Simulation summary

Within r²SCAN, Be2InSi2N5 in C2 is found to have an E_form of -1.0 eV atom⁻¹.